DFT results

formula & symmetry & functional & volume per atom [Å³ per atom] \\
\hline
Ir$_{2}$PdSi$_{2}$ & P$\bar{3}$m1 & OFR2 & 14.4 \\